Calculated properties

At the r²SCAN+rVV10 level, Ge₂SiS₆ (Ibam, no. 72) shows a mass per unit volume of 2.88 g/cc, an energy above the convex hull of competing phases of 47 meV atom⁻¹ and a cohesive energy (E_coh) of 3.96 eV atom⁻¹.
According to r²SCAN, a (112̄0) slab of Fe₅Co₄Ge (R3̄m, no. 166) has an E_surf of 2.44 J m-2.
According to r²SCAN, Hf₂ON₂ (P1, no. 1) has a volume of 12.7 Å³ per atom.
At the band alignment in G0W0 (on r²SCAN's bands) level, a (010) slab of wolframite-type ScTaO₄ shows an ionization energy (G0W0) of 8.48 eV and an EA (G0W0, most stable surface) of 2.11 eV.
At the r²SCAN+rVV10 level, Sr₃Zn₄Ge₄ (Immm, no. 71) shows a magnetization M of 0.00 μB/atom.
At the r²SCAN level, SrLu2S4 (Pnma) shows a mass per unit volume of 5.65 g/cc, an energy above the convex hull of competing phases of 18 meV atom⁻¹ and a cohesive energy (E_coh) of 5.56 eV atom⁻¹. In experiments on SrLu2S4 (Pnma), the density is 5.84 g/cm³ (CaFe2O4 type, X-ray density).
At the HSE level, RbKSrNb6Cl18 (R3) shows a magnetization M of 0.00 μB/atom.
At the r²SCAN level, BaZn₂O₃ (Cmc2₁, no. 36) shows a mass per unit volume of 5.86 g/cc, an energy above the convex hull of competing phases of 8 meV atom⁻¹ and a cohesive energy (E_coh) of 4.27 eV atom⁻¹.